Computed values

formula & space group & method & result \\
\hline
GaBPSb & P3m1 & DFT (LDA) & cell length a 3.717 Å; cell length c 6.224 Å; crystallographic density D$_x$ 5.202 g/cc; mean NN distance 2.135 Å; smallest first-neighbour distance of antimony 2.284 Å; maximum first-shell bond length around antimony 2.284 Å \\
SnSSe & P3m1 & optB86b-vdW & calculated direct band gap 0.703 eV \\